RuNi2Pt2Pd (I-4m2); DFT (r2SCAN) (remark: doubtful); shear modulus (Hill average) 90.57 GPa; Young's modulus (Hill average) 240.2 GPa; highest zone-centre vibration of the computed cell 236.5 cm⁻¹; Poisson's ratio (Hill average) 0.326; longitudinal speed of sound in a polycrystal 4.889 km/s; transverse speed of sound in a polycrystal 2.483 km/s
CuPt5W4(110) surface (P4/mmm, #123), 7.7 Å film; hybrid DFT (HSE06); theoretical band gap 0.00 eV
Mo5S7SeTe2 (Cm, #8), nanosheet, 1 layer; rVV10; energy of formation -0.68 eV/atom
ThBaSb2(11-20) surface (R-3m, #166), 11.5 Å film; HISS; ionization energy 3.74 eV
SnZrS4 (P2_1, #4); r²SCAN+D3(BJ)-ATM; hole mass (harmonic mean over directions) 1.090 m_e
Ti5TaIr2 (P-4m2), neutral Ir-on-Ti antisite (site 1 of 2), 32-atom cell; DFT (r2SCAN); mean outward shift of the defect site's first shell of neighbours -0.012 Å; largest shift of a host atom 0.028 Å
KRb5Br6 (Cm); DFT (r2SCAN); mean electron mass 0.39 m_e
SnGeSi6 (Amm2, #38), neutral Ge(Si) center (next to 2 Ge and 2 Si), 64-atom cell, from the pure elements; hybrid DFT (HSE06) (remark: doubtful: it includes the strain energy of another functional's geometry); defect formation energy -0.09 eV
InPt2Np2(100) surface (P4/mbm, #127), 3.8 Å film; DFT (LDA) (remark: not the ground state); density of states within about 0.2 eV of the Fermi level 3.932 states/eV per atom; spin polarisation near the Fermi level 84.30 %; largest spin moment on one atom 3.555 μB
Ni2CoNaO6 (C2/m, #12), neutral Vac(O) center (site 1 of 2), 30-atom cell, from the pure elements; DFT (r2SCAN); defect formation energy 2.51 eV
YMn2Pd9 (P4/mmm), V substituting for Mn, 1 in 4; DFT (r2SCAN) (remark: not the ground state); lattice constant a 3.986 Å; lattice constant c 11.78 Å; mean distance from the doped site to its 12 nearest neighbours 2.751 Å; change in volume per atom -0.290 %
Mg5Cu (P-62m), (10-10) surface, 4.6 Å film; DFT (LDA) (remark: doubtful); density of states within about 0.2 eV of the Fermi level 0.457 states/eV per atom
ScOBr, neutral Vac(Br) center in a sheet, 24-atom cell; TASK (remark: doubtful); ionization energy 4.30 eV
TiZr2Hf2Se10 (P3m1, #156), neutral Ti(Hf) center (site 1 of 2), 45-atom cell, from the pure elements; r²SCAN+D3(BJ); defect formation energy 0.89 eV
Ni6CoFe2Mn (P2_1/m, #11); hybrid DFT (HSE06) (remark: doubtful: it includes the strain energy of another functional's geometry); energy of formation -0.22 eV/atom
RuTi3(010) surface (Cmcm, #63), 4.4 Å film; hybrid DFT (HSE06) (remark: doubtful: it includes the strain energy of another functional's geometry); surface energy 2.16 J/m2
Cr2FeSe4(110) surface (C2/m, #12), 10.2 Å film; DFT (r2SCAN); work function 5.03 eV
MgCuO2 (Cmme), neutral Cu vacancy, 32-atom cell; hybrid DFT (HSE06); density of states within about 0.4 eV of the Fermi level 0.244 states/eV per atom
AlBN2(11-20) surface (R3m, #160), 4.3 Å film; SCAN+rVV10; electron affinity 3.51 eV
CrLaSe3(010) surface (Pnma, #62), 7.9 Å film; DFT (PBEsol); largest spin moment on one atom 2.839 μB
Au3NbZr4 (P4/mmm, #123), W(Nb) center, 1 in 4; DFT (r2SCAN); density of states within about 0.4 eV of the Fermi level 1.047 states/eV per atom
NiSiP2 (P-4m2), neutral Ni vacancy, 32-atom cell, from the pure elements; DFT (PBEsol); defect formation energy 2.08 eV
Ni3Co13 (Amm2, #38), neutral Vac(Co) center (site 6 of 7), 32-atom cell; EV93; density of states within about 0.4 eV of the Fermi level 0.951 states/eV per atom; spin polarisation near the Fermi level -69.73 %; net spin moment of the cell 45.75 μB; largest spin moment on one atom 1.753 μB
AlWO4 (C2/m, #12), Pt(Al) center, 1 in 8; DFT (r2SCAN); net spin moment of the cell 1 μB; largest spin moment on one atom 0.298 μB